Calculated properties

1. β-gallium sesquioxide, interstitial Si, q = +4: DFT (PBEsol) minimum silicon–oxygen separation r_min 1.63 Å, 2nd to 4th shortest Si–O interatomic distance 1.67 Å